DFT results

Formula  Space group  System  Method  Remark  Surface formation energy [J/m^2]
Ru3RhAl4  I4/mmm  (100) surface plane, 10.5 Å thin film  MS-B86bl  doubtful: it includes the strain energy of another functional's geometry  2.50
RuRhAlSi  F-43m  (110) surface, 10.4 Å film  DFT (LDA)  doubtful: it includes the strain energy of another functional's geometry  1.89
BaIrRhB2  I-4m2  (100) surface plane, 3.9 Å thin film  r²SCAN+SOC  -  1.52
TiV5  Cmmm  (100) surface plane, 10.8 Å thin film  DFT-HSE06  doubtful: it includes the strain energy of another functional's geometry  2.48
U2AsN2  P-3m1  (11-20) surface plane, 7.6 Å thin film  MACE-MPA-0 (machine-learned potential)  -  1.28
CdSiN2  I-42d  (110) surface plane, 13.5 Å thin film  DFT-HSE06  -  1.90
CsZnAs  C2/m  (010) surface plane, 10.4 Å thin film  TM  doubtful: it includes the strain energy of another functional's geometry  0.55
SrRhAs  P213  (001) surface plane, 6.5 Å thin film  mBEEF  doubtful: it includes the strain energy of another functional's geometry  1.02
Co5Ni  P-62m  (10-10) surface plane, 11.1 Å thin film  DFT-r2SCAN  -  2.53
BaScAuTe3  P21/m  (010) surface plane, 13.0 Å thin film  r²SCAN+SOC  doubtful: it includes the strain energy of another functional's geometry  0.43
Ni2Cu  I41/amd  (001) surface, 5.2 Å film  DFT-HSE06  doubtful: it includes the strain energy of another functional's geometry  1.02
cubic double perovskite Ba2YNbO6  -  (110) surface plane, 11.9 Å thin film  DFT-PBEsol  -  1.29
Ca4AuAgN2  Amm2  (010) surface plane, 8.8 Å thin film  SevenNet-l3i5+D3(BJ) (machine-learned potential)  -  1.18
Ta2MoSi2  P4/mbm  (100) surface, 9.8 Å film  DFT-PBEsol  -  2.64
CoNi3  P-6m2  (11-20) surface plane, 6.1 Å thin film  HSEsol  doubtful: it includes the strain energy of another functional's geometry  1.90
ZrFe6Ge6  P6/mmm  (10-11) surface plane, 11.3 Å thin film  DFT-r2SCAN  not the ground state; doubtful  1.41
ScS  P63/mmc  (11-20) surface plane, 3.6 Å thin film  DFT-HSE06  doubtful: it includes the strain energy of another functional's geometry  0.83
Cu3Au-type TiIr3  -  (311) surface plane, 3.5 Å thin film  PET-MAD-S 1.6 (machine-learned potential)  -  3.21
Ti2Fe  I4/mmm  (101) surface plane, 8.4 Å thin film  DFT-r2SCAN  -  2.52
Sr5N2S2  C2/m  (010) surface, 4.9 Å film  DFT (LDA)  doubtful: it includes the strain energy of another functional's geometry  0.75
BaSO4  Pnma  (100) surface, 8.8 Å film  HSE12+SOC  doubtful: it includes the strain energy of another functional's geometry  0.53
AcBr2I  Cmcm  (010) surface plane, 12.2 Å thin film  DFT-r2SCAN  -  0.09
RbGdTe4  P4/nbm  (100) surface, 6.8 Å film  DFT-r2SCAN  doubtful: it includes the strain energy of another functional's geometry  0.34
HgZn2Te3  I-4m2  (100) surface plane, 4.4 Å thin film  HSE12  doubtful: it includes the strain energy of another functional's geometry  0.17